{"formula": "bare MgO(100)", "case": "surface Mg atom (bonded to 5 O, and to N of the adsorbate; 0.3 Å above the adsorbate-free surface's top heavy atom) beside the adsorbed product of the step SiMe3(NMe2) → SiMe3* + NMe2*, coverage 0.71 per nm²", "xc": "r2SCAN+rVV10", "remark": "the product may have lower forms", "min. Mg-O bond distance [Å]": 2.04, "longest Mg–O bond [Å]": 2.38, "surface–adsorbate Mg–N bond length [Å]": 2.08}